DFT results

## TaCl5 on clean β-Ga2O3(010), molecular adsorbate, areal density 0.73 nm⁻²
r2SCAN+rVV10 results
remark: partly dissociated, with a bond stretched by over 18%; the surface is metastable, as it has a lower form; at best metastable, as a reacted form is lower in r2SCAN+rVV10
closest bonding distance of adsorbate Cl to surface Ga: 2.21 Å
closest bonding distance of adsorbate Ta to surface O: 1.94 Å
maximum adsorption-induced Ta–Cl bond length change: 0.556 Å